Calculated properties

* wurtzite SiGe [P6_3mc]: GLLB-SC calculated band gap 0.8 eV [experiment: Si0.5Ge0.5 (alloy, amorphous): optical gap = 1.43 eV (film, hydrogenated a-Si,Ge:H, about 50 at.% Ge, magnetron sputtered, Tauc plot)]